{"formula": "RuVNb₄", "sg": "#123", "case": "(101)-oriented surface, 9.0 Å slab", "xc": "r²SCAN+SOC", "N(E) within ~0.2 eV of E_F [states/eV per atom]": 0.880}
{"formula": "InCu₂", "sg": "#227", "case": "Mg replacing In, on 1 of 8 sublattice sites", "xc": "r2SCAN meta-GGA", "remark": "doubtful", "substitutional energy [eV]": -0.4}